DFT results

interstitial O at the asymmetric 35.4° grain boundary (1 -4 1)/(-11 -4 5) (Σ27) in fcc Cu, site ranked 2 of 91 from the most stable by a learned potential, 1.23 solute atoms per nm²
functional: GGA-PBEsol
remark: not checked against measurements
segregation energy from its most stable site in bulk Cu (negative if bound): -1.37 eV